First-principles data

Formula  Space group  Functional  Theoretical E_gap [eV]
VAsO5  P4/nmm  DD-RSH-CAM  5.09